DFT results

| crystal | symmetry | system | functional | surface energy [J/m2] |
|---|---|---|---|---|
| MgPd2 | Pnma | (210) surface | DFT-r2SCAN | 1.35 |
| Mg4Cd11BeTe16 | I-42m | (101) surface | DFT-r2SCAN | 0.30 |
| Ta-W compound Ta5W3 | P4/mmm, #123 | (111) surface plane | DFT-r2SCAN | 3.06 |
| Cd2Sn2SbAs3 | C2 | (31-1) surface | r2SCAN+rVV10 | 0.64 |